DFT results

Formula & Symmetry & System & Functional & Remark & Result & measured \\
\hline
monoclinic ZnAuCu3 & C2/c & - & DFT (r2SCAN) & - & density 11.44 g cm⁻³; nearest-neighbor distance averaged over all atoms 2.597 Å; a 4.574 Å; unit cell dimension b 13.32 Å; c lattice constant 4.577 Å; cell angle beta (conventional cell) 109.4 deg & - \\
monoclinic zinc antimonate & C2/m & - & DFT (r2SCAN) & - & density 6.136 g cm⁻³; nearest-neighbor distance averaged over all atoms 1.934 Å; a 9.911 Å; unit cell dimension b 3.826 Å; c lattice constant 6.504 Å; cell angle beta (conventional cell) 117.3 deg & ZnSb2O6 (tetragonal, C4 type, P42/mnm): density = 6.75 g/cm³ \\
InGaSb2 & R-3m & - & DFT (r2SCAN) & - & D(E) averaged from about 0.2 eV below to about 0.2 eV above EF 0.566 states/eV per atom; avg. Fermi velocity vF 8.913 10⁵ m/s & - \\
tetragonal Al3Cu6NbTi2 & P4/mmm & -0.5% biaxial strain parallel to (001) & DFT-PBEsol & - & mean atomic volume 13.4 Å3/atom & - \\
BeSe2 & Pa-3 & at 2 GPa & GFN1-xTB (tight binding) & - & enthalpy with the Pnnm phase taken as zero -12.33 meV per atom & - \\
trigonal SnSc2MgO6 & P-3m1 & - & evGW0@r2SCAN & - & calculated lowest direct band-gap energy E_dir 2.894 eV; median optical transition energy 10.31 eV & - \\
monoclinic arsenic(III) selenide & C2/m & - & GLLB-SC & doubtful & mh* (harmonic average over directions) 0.525 m_e & - \\
Li2HfSSe2 & C2/m & - & MACE-MPA-0 (machine-learned potential) & - & mean atomic volume 21.4 Å3/atom & - \\
tetragonal Al2Co2AuFeTi2 & P-4m2 & -0.75% biaxial strain parallel to (001) & SevenNet-l3i5 (machine-learned potential) & doubtful: it relaxed to a cell whose proportions differ from the given one's by over 8% & ΔE vs. the undeformed cell 0.586 meV per atom; average of the two in-plane principal stresses (tension taken as positive) -0.889 GPa & - \\
orthorhombic GaCu3Pd4 & Cmmm & 42% unlike-species pairs, Cmmm ordering & DFT (LDA) & - & calculated band gap 0.00 eV & - \\
trigonal WNbSe2Te2 & P3m1 & (0001) biaxial strain, ε∥ = +1%, ε⊥ = 0 & DFT (r2SCAN) & doubtful: the average over energy may be far from the value at the Fermi level itself, and can even change the other way & D(E) averaged from about 0.4 eV below to about 0.4 eV above EF 0.438 states/eV per atom & - \\
monoclinic Y5O7 & C2/m & +3% axial strain in the [010] direction & DFT (r2SCAN) & - & a 10.92 Å; unit cell dimension b 3.353 Å; c lattice constant 9.463 Å; density 5.549 g cm⁻³; nearest-neighbor distance averaged over all atoms 2.274 Å; d_min(Y–first shell) 2.211 Å & - \\